DFT results

r2SCAN+rVV10//rev-vdW-DF2 run on atomic N adsorbed on Rh(111) precovered with 1.9 (Cp) per nm², 1.57 nm² cell (remark: the same calculation in rev-vdW-DF2 missed its lab check on clean surfaces; the slab's lower magnetic state isn't used; the clean surface's cell may differ in width) finished: adsorption energy relative to that on the clean surface (positive = destabilized) = 0.04 eV
rev-vdW-DF2 run on CH3CHI* on Ru(0001) with C5H5 preadsorbed at 1.9 nm⁻², 1.59 nm² of surface per periodic cell (remark: this method missed its lab check on clean surfaces; an adsorbed state may be short-lived; the clean surface's cell may differ in width) finished: adsorption energy relative to that on the clean surface (positive = destabilized) = 0.13 eV
optB88-vdW//rev-vdW-DF2 run on MoCp2Cl2 adsorbed on Mo(110) precovered with 11.4 Si per nm², 1.75 nm² of surface per periodic cell (remark: the same calculation in rev-vdW-DF2 missed its lab check on clean surfaces; the surface itself rearranges; an adsorbed state may be short-lived; it may split as it lands; the clean surface was searched harder than the layer; it binds differently on the clean surface) finished: adsorption energy relative to that on the clean surface (positive = destabilized) = 1.84 eV
rev-vdW-DF2 run on CH3 on the hfac-covered Ir(211) surface (1.6 hfac nm⁻²), 1.82 nm² cell, hfac: hexafluoroacetylacetonate (remark: this method missed its lab check on clean surfaces; the clean surface's cell may differ in width) finished: adsorption energy relative to that on the clean surface (positive = destabilized) = -0.04 eV
RPBE//rev-vdW-DF2 run on AlCl3 on Al/Ni-terminated NiAl(110) with preadsorbed acac (2.4 nm⁻²), 1.64 nm² cell, acac: acetylacetonate (remark: the same calculation in rev-vdW-DF2 missed its lab check on clean surfaces; the clean surface's cell may differ in width) finished: adsorption energy relative to that on the clean surface (positive = destabilized) = 0.71 eV
optB88-vdW//rev-vdW-DF2 run on SiH4 on CoSi2(111), Si termination, precovered with 3.4 (EtCp) per nm², 1.49 nm² of surface per periodic cell (remark: the same calculation in rev-vdW-DF2 missed its lab check on clean surfaces; the layer has a lower arrangement that the search missed; the clean surface's cell may differ in width) finished: adsorption energy relative to that on the clean surface (positive = destabilized) = -0.08 eV
r2SCAN+rVV10//rev-vdW-DF2 run on Cu(P(CH3)3)Cp adsorbed on Al-terminated θ-CuAl2(001) precovered with 6.0 C2H5 per nm², 1.83 nm² of surface per periodic cell (remark: the same calculation in rev-vdW-DF2 missed its lab check on clean surfaces; the search may have missed a lower arrangement of the layer; it binds differently on the clean surface) finished: adsorption energy relative to that on the clean surface (positive = destabilized) = 1.19 eV
optB88-vdW//rev-vdW-DF2 run on SiH3CH3 on Si-terminated C54 TiSi2(111) with preadsorbed N(CH3)2 (3.7 nm⁻²), 1.36 nm² of surface per periodic cell (remark: the same calculation in rev-vdW-DF2 missed its lab check on clean surfaces; it binds differently on the clean surface) finished: adsorption energy relative to that on the clean surface (positive = destabilized) = 0.02 eV